Computed values

Q: What does PBE0-D3(BJ) give for the gas-phase reaction GeH3F → GeH3 + F?
A: The reactant Ge-F distance to the leaving group is 1.739 Å, the total Wiberg-Mayer bond order to the leaving ligand is 0.66, the compliance-based force constant of the bond that breaks is 424 N/m, the net charge on the dissociating ligand in the undissociated reactant from Bader analysis is -0.73 e and the unrelaxed electronic dissociation energy is 517 kJ/mol.

Task: estimate the PBE0-D3(BJ) result for the gas-phase reaction GeMe2F2 → GeMe2F + F.
Answer: reactant Ge-F distance to the leaving group 1.733 Å, total Wiberg-Mayer bond order to the leaving ligand 0.66, compliance-based force constant of the bond that breaks 424 N/m, net charge on the dissociating ligand in the undissociated reactant from Bader analysis -0.74 e and unrelaxed electronic dissociation energy 558 kJ/mol